At the HSE06+D3 level, N2H8ThW6S20Br14 (P-1) shows a volume of 22 Å³/atom.

At the r²SCAN level, the TiCaTeO6 (310) surface (Pna21) shows a surface energy of 1.2 J/m2.

According to r²SCAN, the (310) surface of NaCd3O4 (Pm-3m) has a surface energy of 0.9 J/m2.

According to r2SCAN+rVV10, HgTe2 (P3221) has a formation energy of -0.1 eV/atom.

According to r2SCAN+rVV10, GaIn14Ag16GdSe16S16 (P1) has a density of 5.39 g/cm³, an energy above competing phases of 27 meV/atom and a cohesive energy of 3.50 eV/atom.

At the r²SCAN level, TaHf2NaN4 (P63/mmc) shows a volume of 12 Å³/atom.

According to HSE06+D3, RhGa2Bi3O9 (P-3) has a calculated band gap of 2.7 eV.

According to a calculation of effective masses (r2SCAN on HSE06's structure, without spin-orbit coupling), 4H-carborundum has a holes' distance to the next band at their edge of 0.00 eV.

According to an optimally tuned hybrid with spin-orbit coupling, Al2BiLaO6 (Cmc21) has a calculated band gap of 4.5 eV.

At the r²SCAN level, the (100) surface of MnCoGe2 (P21) shows a surface energy of 1.0 J/m2.

At the r²SCAN level, Pb16HTe16 (I4mm) (spin-unpolarized) shows a formation energy of -0.4 eV/atom.

At the r2SCAN+rVV10 level, ordered LiIn0.5Al0.5Te0.5Se1.5 (Pc) shows a density of 4.16 g/cm³, an energy above competing phases of 25 meV/atom and a cohesive energy of 3.57 eV/atom.

At the r²SCAN level, ordered Hf0.75Ti0.25SiO4 (P-4m2) shows a bulk modulus of 235 GPa.

According to HSE06 (on a learned potential's structures, which DFT didn't relax again where its forces were small, with any size correction from that potential's own relaxations, and in HSE06's lattice), SnBeMgO4 (Pnma) (ion: Cu, by: interstitial, directions: 1) has a migration barrier for interstitial Cu along the easiest path, by HSE06 of 0.97 eV.

At the r²SCAN level, RbAg2VSe3S (P1) shows a volume of 31 Å³/atom.

According to r2SCAN+U, Cu5AuGe5BO18 (P1) has a calculated band gap of 1.5 eV.